OFR2 predicts that tetragonal RhGaO<sub>4</sub> [I4<sub>1</sub>md] has a density of states within about 0.4 eV of the Fermi level of 0.534 states/eV per atom.
SOGGA gives substitutional Pb on the Al site (next to 3 Ag, 6 Al and 3 Cu) in rhombohedral Ag<sub>2</sub>CuAl<sub>4</sub> [R3m] (sublattice concentration 1/16) (remark: doubtful: it includes the strain energy of another functional's geometry) a substitution energy of 1.2 eV.